First-principles data

* HfP2O6Cl2 in P-3m1: SevenNet-0+D3(BJ) (machine-learned potential) Hill shear modulus 29.77 GPa, Young's modulus (Voigt–Reuss–Hill average) 70.62 GPa, single-crystal elastic constant C11 144.9 GPa, single-crystal elastic constant C12 54.71 GPa, single-crystal elastic constant C13 12.78 GPa, single-crystal elastic constant C33 23.48 GPa
* LaScCu4 in P6/mmm: PET-OMat-S (machine-learned potential) Hill shear modulus 17.05 GPa, Young's modulus (Voigt–Reuss–Hill average) 47.63 GPa, single-crystal elastic constant C11 125.5 GPa, single-crystal elastic constant C12 82.97 GPa, single-crystal elastic constant C13 53.29 GPa, single-crystal elastic constant C33 88.73 GPa
* Zr2AuB2 (zirconium gold boride) in Cmmm: PET-MAD-S 1.6 (machine-learned potential) Hill shear modulus 91.79 GPa, Young's modulus (Voigt–Reuss–Hill average) 229.1 GPa, Poisson's ratio (Voigt–Reuss–Hill average) 0.248, longitudinal wave speed cL in a polycrystal 5.398 km s⁻¹, transverse sound velocity vt of the polycrystalline aggregate 3.125 km s⁻¹, θD^el 426.7 K
* Mg2Ta4Se3S5 in Pm: DFT-PBEsol Hill shear modulus 55.10 GPa, Young's modulus (Voigt–Reuss–Hill average) 136.8 GPa, ω_max(Γ) of the simulation cell 426.5 cm-1, mixing enthalpy with respect to Pnnm MgTa2S4 and Pnnm MgTa2Se4 8.352 meV/atom, Poisson's ratio (Voigt–Reuss–Hill average) 0.241, longitudinal wave speed cL in a polycrystal 4.655 km s⁻¹
* La-Sc-Rh compound LaSc5Rh4 in P4/mmm: DFT-PBEsol Hill shear modulus 43.84 GPa, Young's modulus (Voigt–Reuss–Hill average) 114.3 GPa, single-crystal elastic constant C11 163.2 GPa, single-crystal elastic constant C12 88.42 GPa, single-crystal elastic constant C13 63.58 GPa, single-crystal elastic constant C33 130.6 GPa
* LaPd3Sn in Imma: PET-MAD-S 1.6 (machine-learned potential) Hill shear modulus 28.19 GPa, Young's modulus (Voigt–Reuss–Hill average) 76.12 GPa, ω_max(Γ) of the simulation cell 220.2 cm-1, Poisson's ratio (Voigt–Reuss–Hill average) 0.350, longitudinal wave speed cL in a polycrystal 3.635 km s⁻¹, transverse sound velocity vt of the polycrystalline aggregate 1.745 km s⁻¹
* Ti-Fe-Co-Sn compound TiFeCoSn in F-43m: MACE-MPA-0 (machine-learned potential) Hill shear modulus 69.26 GPa, Young's modulus (Voigt–Reuss–Hill average) 182.2 GPa, single-crystal elastic constant C11 218.2 GPa, single-crystal elastic constant C12 137.7 GPa, single-crystal elastic constant C44 99.62 GPa, Poisson's ratio (Voigt–Reuss–Hill average) 0.315
* Cu2HgSiSeSTe2 in Cm: PET-MAD-S 1.6 (machine-learned potential) Hill shear modulus 17.42 GPa, Young's modulus (Voigt–Reuss–Hill average) 46.82 GPa, ω_max(Γ) of the simulation cell 460.7 cm-1, mixing enthalpy with respect to Fmm2 Cu2HgSiS2Te2 and Fmm2 Cu2HgSiSe2Te2 -0.755 meV/atom, Poisson's ratio (Voigt–Reuss–Hill average) 0.344, longitudinal wave speed cL in a polycrystal 3.459 km s⁻¹
* V2Ta3Nb2C7 (vanadium tantalum niobium carbide) in R3m: PET-OMAD-S (machine-learned potential) Hill shear modulus 162.6 GPa, Young's modulus (Voigt–Reuss–Hill average) 411.4 GPa, single-crystal elastic constant C11 501.0 GPa, single-crystal elastic constant C12 172.0 GPa, single-crystal elastic constant C13 208.4 GPa, single-crystal elastic constant C33 448.9 GPa
* TlCuS in P4/nmm: DFT (LDA) Hill shear modulus 12.47 GPa, Young's modulus (Voigt–Reuss–Hill average) 33.97 GPa, single-crystal elastic constant C11 73.60 GPa, single-crystal elastic constant C12 20.19 GPa, single-crystal elastic constant C13 35.44 GPa, single-crystal elastic constant C33 44.77 GPa
* Mg2Hg4SeS5 in P1: PET-MAD-S 1.6 (machine-learned potential) Hill shear modulus 14.63 GPa, Young's modulus (Voigt–Reuss–Hill average) 40.22 GPa, ω_max(Γ) of the simulation cell 345.8 cm-1, mixing enthalpy with respect to Cm MgHg2S3 and Cm MgHg2Se3 5.437 meV/atom, Poisson's ratio (Voigt–Reuss–Hill average) 0.375, longitudinal wave speed cL in a polycrystal 3.516 km s⁻¹
* Ti-Rh-Co-Ir compound Ti3RhCo2Ir6 in P2/m: DFT-PBEsol Hill shear modulus 161.2 GPa, Young's modulus (Voigt–Reuss–Hill average) 409.8 GPa, ω_max(Γ) of the simulation cell 288.6 cm-1, mixing enthalpy with respect to P2/m Ti3RhCo8 and P2/m Ti3RhIr8 -8.370 meV/atom, Poisson's ratio (Voigt–Reuss–Hill average) 0.271, longitudinal wave speed cL in a polycrystal 5.725 km s⁻¹